Simulation summary

## Mo((CH3)3CN)2(N(CH3)2)2(NH3) adsorbed on Mo/N-terminated β-Mo2N(001)
rev-vdW-DF2 results
remark: the program warned about an electronic state
net charge of the adsorbed species by Bader analysis: -1.27 e
change in work function due to adsorption of one adsorbate per 1.62 nm²: -1.47 eV
highest harmonic wavenumber of the adsorbate: 3507 cm⁻¹